Calculated properties

compound; case; functional; remark; formation plus migration energy for long-range diffusion, from the lowest-energy site, charge state +1 [eV]
interstitial H in amorphous In2O3 (in cells of 150 atoms); Δμ = 0 relative to ½H2, EF = CBM, sample 2 with 150 atoms; r²SCAN; "a learned potential made the glass; the activation energy is too high, to judge by measurements on In-Ga-Zn oxides"; -0.49
interstitial H in amorphous In-Ga-Zn oxide (In:Ga:Zn = 4:1:1); 174-atom sample no. 7, Fermi level at the conduction band minimum, against ½H2; HSE06 (relaxed in HSE06); "a learned potential made the glass; the activation energy is too high, to judge by measurements; corrected for the glass's own relaxation"; -0.27
interstitial H in amorphous In-Ga-Zn oxide (In:Ga:Zn = 1:2:1); mean over samples, Fermi level at the conduction band minimum, against ½H2; HSE06 (relaxed in HSE06); "a learned potential made the glass; the activation energy is too high, to judge by measurements"; 0.45
interstitial H in amorphous In-Hf oxide (In:Hf = 5:1); 155-atom sample no. 4, Fermi level at the conduction band minimum, against ½H2; HSE06 (relaxed in HSE06); "a learned potential made the glass; the activation energy is too high, to judge by measurements on In-Ga-Zn oxides"; 0.21
a-In-Ga-Zn-O (In:Ga:Zn = 2:1:1) containing an H_i defect; Δμ = 0 relative to ½H2, EF = CBM, sample 6 with 171 atoms; r²SCAN; "a learned potential made the glass; the activation energy is too high, to judge by measurements"; -0.09
interstitial H in amorphous In-Zn oxide (In:Zn = 5:1); 174-atom sample no. 4, Fermi level at the conduction band minimum, against ½H2; HISS; "a learned potential made the glass; the activation energy is too high, to judge by measurements"; 0.16
H_i defect in amorphous Sn-Zn oxide, cation ratio Sn:Zn = 1:1; Δμ = 0 relative to ½H2, EF = CBM, sample 3 with 155 atoms; DD-PBE0; "a learned potential made the glass; the activation energy is too high, to judge by measurements on In-Ga-Zn oxides"; 0.37
H_i defect in amorphous In-W oxide, cation ratio In:W = 5:1; Δμ = 0 relative to ½H2, EF = CBM, sample 5 with 165 atoms; HISS; "a learned potential made the glass; the activation energy is too high, to judge by measurements on In-Ga-Zn oxides"; 0.69
interstitial H in amorphous In-Ga-Zn oxide (In:Ga:Zn = 2:1:2); 161-atom sample no. 6, Fermi level at the conduction band minimum, against ½H2; DD-PBE0; "a learned potential made the glass; the activation energy is too high, to judge by measurements"; 0.52
interstitial H in amorphous Ga-Zn oxide (Ga:Zn = 1:5); mean over samples, Fermi level at the conduction band minimum, against ½H2; r²SCAN; "a learned potential made the glass; the activation energy is too high, to judge by measurements"; 0.16
H_i defect in amorphous Ga-Zn oxide, cation ratio Ga:Zn = 5:1; Δμ = 0 relative to ½H2, EF = CBM, sample 6 with 174 atoms; HSE06; "a learned potential made the glass; the activation energy is too high, to judge by measurements"; 1.00
a-In-Ga-Sn-O (In:Ga:Sn = 4:1:1) containing an H_i defect; Δμ = 0 relative to ½H2, EF = CBM, sample 1 with 155 atoms; HSE06 (relaxed in HSE06); "a learned potential made the glass; the activation energy is too high, to judge by measurements on In-Ga-Zn oxides"; -0.08
a-In-Ga-Zn-O (In:Ga:Zn = 5:1:3) containing an H_i defect; Δμ = 0 relative to ½H2, EF = CBM, sample 2 with 168 atoms; DD-PBE0; "a learned potential made the glass; the activation energy is too high, to judge by measurements"; 0.22